transition-state theory on optB88-vdW//r2SCAN+rVV10 gives the reaction [CHO2]* + HfCp(NMe2)3 → NMe2* + [CHO2]Hf(C5H5)(NMe2)2 (HfCp(NMe2)3 = (cyclopentadienyl)tris(dimethylamido)hafnium) at a full inhibitor layer of HCOOH (bound by HCOOH + OH* → CHO2* + H2O; 4.1 per nm²) on amorphous SiO2 with 4.1 OH per nm² (1.45 nm² cell, gas at 10 Pa) (remark: not checked against measurements; one patch of a glass that a learned potential made; the slab has a lower form; with estimated vibrations) a log10 of the net rate per site in s⁻¹, ignoring competing reactions (150 °C) of -14.4, a log10 of the net rate per site in s⁻¹, ignoring competing reactions (250 °C) of -12.8 and a log10 of the net rate per site in s⁻¹, ignoring competing reactions (350 °C) of -11.7.
transition-state theory on r2SCAN+rVV10 gives the reaction HfCp(NMe2)3 → C11H22HfN3* + H* (by C-H scission; HfCp(NMe2)3 = (cyclopentadienyl)tris(dimethylamido)hafnium) at a full inhibitor layer of butyl(dimethylamino)dimethylsilane (bound by SiMe2(nBu)(NMe2) → SiC8H20N* + ½ H2; 2.0 per nm²) on bare (110) face of tungsten (1.48 nm² surface unit cell, gas-phase pressure of 10 Pa) (remark: not checked against measurements; a product has no bond to the surface, and might desorb; assumes that the H is carried off; with estimated vibrations) a log10 of the net rate per site in s⁻¹, ignoring competing reactions (150 °C) of -13.4, a log10 of the net rate per site in s⁻¹, ignoring competing reactions (250 °C) of -12.2 and a log10 of the net rate per site in s⁻¹, ignoring competing reactions (350 °C) of -11.4.
transition-state theory on rev-vdW-DF2//r2SCAN+rVV10 gives the reaction [C6H6N]* + HfCpCl3 → Cl* + [C6H6N]Hf(C5H5)Cl2 (HfCpCl3 = trichloro(cyclopentadienyl)hafnium) at a full inhibitor layer of aniline (bound by aniline → C6H6N* + ½ H2; 5.4 per nm²), less one molecule per cell, on bare (111) face of copper (1.48 nm² surface unit cell, gas-phase pressure of 10 Pa) (remark: not checked against measurements; a lower path may exist; with estimated vibrations) a log10 of the net rate per site in s⁻¹, ignoring competing reactions (150 °C) of -29.6, a log10 of the net rate per site in s⁻¹, ignoring competing reactions (250 °C) of -24.2 and a log10 of the net rate per site in s⁻¹, ignoring competing reactions (350 °C) of -20.5.
transition-state theory on rev-vdW-DF2//r2SCAN+rVV10 predicts that the reaction Ru(EtCp)2 → C14H17Ru* + H* (by C-H scission; Ru(EtCp)2 = bis(ethylcyclopentadienyl)ruthenium) at a full inhibitor layer of chlorotrimethylsilane (bound by SiMe3Cl → SiC3H8Cl* + ½ H2; 1.9 per nm²), less one molecule per cell, on bare (0001) face of ruthenium (1.57 nm² surface unit cell, gas-phase pressure of 10 Pa) (remark: not checked against measurements; an unconfirmed saddle; assumes that the H is carried off; the inhibitors move aside, over an unknown barrier; the reference layer relaxed to a lower form; with estimated vibrations) has a log10 of the net rate per site in s⁻¹, ignoring competing reactions (150 °C) of 4.2, a log10 of the net rate per site in s⁻¹, ignoring competing reactions (250 °C) of 4.1 and a log10 of the net rate per site in s⁻¹, ignoring competing reactions (350 °C) of 4.1.
transition-state theory on optB88-vdW//r2SCAN+rVV10 gives the reaction C2F3O2* + H* → CHF3 + CO2* at a full inhibitor layer of CF3COOH (bound by CF3COOH + NH2* → C2O2F3* + NH3; 3.4 per nm²) on a-Si3N4 slab terminated by NH2 (4.3 nm⁻²) and NH (4.3 nm⁻²) (supercell area of 1.16 nm²) (remark: r2SCAN+rVV10 missed its lab check on layers' densities and losses; its edge-sharing tetrahedra may be unusually reactive; one patch of a glass that a learned potential made; the loss may only thin the layer; the slab has a lower form) a log10 of the net rate per site in s⁻¹, ignoring competing reactions (150 °C) of -18.0, a log10 of the net rate per site in s⁻¹, ignoring competing reactions (250 °C) of -11.9, a log10 of the net rate per site in s⁻¹, ignoring competing reactions (350 °C) of -7.8 and a log10 of the net rate per site in s⁻¹, ignoring competing reactions (450 °C) of -4.8.
transition-state theory on rev-vdW-DF2//r2SCAN+rVV10 predicts that the reaction [C5H7O2]* + Mo(C6H6)2 → [C5H7O2]Mo(C6H6)* + C6H6 at a full inhibitor layer of acetylacetone (enol) (bound by Hacac + OH* → C5H7O2* + H2O; 3.6 per nm²) on a-Al2O3 with an OH site density of 7.2 sites/nm² (1.11 nm² surface unit cell, gas-phase pressure of 10 Pa) (remark: not checked against measurements; a structure isn't fully relaxed; from a constrained structure, not a true saddle; one patch of a glass that a learned potential made; the slab has a lower form; the top may be a constrained point on the way into the layer; the true top may be higher; with estimated vibrations) has a log10 of the net rate per site in s⁻¹, ignoring competing reactions (150 °C) of -15.8, a log10 of the net rate per site in s⁻¹, ignoring competing reactions (250 °C) of -12.6 and a log10 of the net rate per site in s⁻¹, ignoring competing reactions (350 °C) of -10.4.
transition-state theory on optB88-vdW//r2SCAN+rVV10 gives the reaction Mo(MeCp)(CO)2(NO) → C8H6MoNO3* + H* (by C-H scission; Mo(MeCp)(CO)2(NO) = dicarbonyl(methylcyclopentadienyl)(nitrosyl)molybdenum) on Cu2O(100) with 5.6×10¹⁴ cm⁻² bridging OH (copper native oxide model) (1.43 nm² surface unit cell, gas-phase pressure of 10 Pa) (remark: r2SCAN+rVV10 missed its lab check on sticking probabilities; a by-product's leaving isn't counted; a lower path may exist; the product can fall back, so it assumes a further step that takes 1 s; with estimated vibrations) a log10 of the net rate per site in s⁻¹, ignoring competing reactions (150 °C) of -12.9, a log10 of the net rate per site in s⁻¹, ignoring competing reactions (250 °C) of -13.3, a log10 of the net rate per site in s⁻¹, ignoring competing reactions (350 °C) of -13.5 and a log10 of the net rate per site in s⁻¹, ignoring competing reactions (450 °C) of -13.7.
transition-state theory on optB88-vdW//r2SCAN+rVV10 gives the reaction C4H10O3P* + H2 → BuPO3H2 + H* at a full inhibitor layer of butylphosphonic acid (bound by BuPO3H2 + OH* → PC4H10O3* + H2O; 4.5 per nm²) on hydroxylated m-ZrO2(-111) with 4.5 bridging OH/nm² (1.33 nm² surface unit cell, gas-phase pressure of 10 Pa) (remark: r2SCAN+rVV10 missed its lab check on layers' densities and losses; an unconfirmed saddle; other bonds change too; the reference surface relaxed to a lower form; the saddle may be that of another motion; with estimated vibrations) a log10 of the net rate per site in s⁻¹, ignoring competing reactions (150 °C) of -31.7, a log10 of the net rate per site in s⁻¹, ignoring competing reactions (250 °C) of -24.0, a log10 of the net rate per site in s⁻¹, ignoring competing reactions (350 °C) of -19.5 and a log10 of the net rate per site in s⁻¹, ignoring competing reactions (450 °C) of -16.4.
transition-state theory on ωB97M-V//r2SCAN+rVV10 gives the reaction O-H* + HfCpCl3 → O-Hf(C5H5)Cl2* + HCl (HfCpCl3 = trichloro(cyclopentadienyl)hafnium) at a full inhibitor layer of bis(dimethylamino)dimethylsilane (bound by SiMe2(NMe2)2 + H* → SiC4H12N* + C2H7N; 1.7 per nm²) on a-HfO2 with an OH site density of 6.7 sites/nm² (1.19 nm² surface unit cell, gas-phase pressure of 10 Pa) (remark: not checked against measurements; from a constrained structure, not a true saddle; one patch of a glass that a learned potential made; with estimated vibrations) a log10 of the net rate per site in s⁻¹, ignoring competing reactions (150 °C) of -4.8, a log10 of the net rate per site in s⁻¹, ignoring competing reactions (250 °C) of -3.8 and a log10 of the net rate per site in s⁻¹, ignoring competing reactions (350 °C) of -3.1.
transition-state theory on rev-vdW-DF2//r2SCAN+rVV10 predicts that the reaction [C4H9S]* + SiH2(NEt2)2 → NEt2* + [C4H9S]SiH2(NEt2) (SiH2(NEt2)2 = bis(diethylamino)silane) at a full inhibitor layer of butanethiol (bound by BuSH → C4H9S* + ½ H2; 5.9 per nm²), less one molecule per cell, on bare Mo(110) (1.54 nm² cell, gas at 10 Pa) (remark: not checked against measurements; from a constrained structure, not a true saddle; the final products' energy is unknown; with estimated vibrations) has a log10 of the net rate per site in s⁻¹, ignoring competing reactions (150 °C) of -57.6, a log10 of the net rate per site in s⁻¹, ignoring competing reactions (250 °C) of -47.3 and a log10 of the net rate per site in s⁻¹, ignoring competing reactions (350 °C) of -40.2.
transition-state theory on r2SCAN+rVV10 predicts that the reaction O-H* + MoOCl4 → O-MoCl4(OH)* on TiN(111) terminated by a full O overlayer where the next N plane would sit, with one H per three O (0.93 nm² surface unit cell, gas-phase pressure of 10 Pa) (remark: this method missed its lab check on sticking probabilities; includes a rearrangement of the surface; the product can fall back, so it assumes a further step that takes 1 s) has a log10 of the net rate per site in s⁻¹, ignoring competing reactions (150 °C) of -2.4, a log10 of the net rate per site in s⁻¹, ignoring competing reactions (250 °C) of -1.8, a log10 of the net rate per site in s⁻¹, ignoring competing reactions (350 °C) of -1.4 and a log10 of the net rate per site in s⁻¹, ignoring competing reactions (450 °C) of -1.8.
transition-state theory on r2SCAN+rVV10 predicts that the reaction SiMe3(NMe2) → SiMe3* + NMe2* (SiMe3(NMe2) = (dimethylamino)trimethylsilane) on a-TiO2 with an OH site density of 4.1 sites/nm² (1.46 nm² surface unit cell, gas-phase pressure of 10 Pa) (remark: this method missed its lab check on sticking probabilities; one patch of a glass that a learned potential made; the product can fall back, so it assumes a further step that takes 1 s; with estimated vibrations) has a log10 of the net rate per site in s⁻¹, ignoring competing reactions (150 °C) of -1.2, a log10 of the net rate per site in s⁻¹, ignoring competing reactions (250 °C) of -3.7, a log10 of the net rate per site in s⁻¹, ignoring competing reactions (350 °C) of -5.4 and a log10 of the net rate per site in s⁻¹, ignoring competing reactions (450 °C) of -6.7.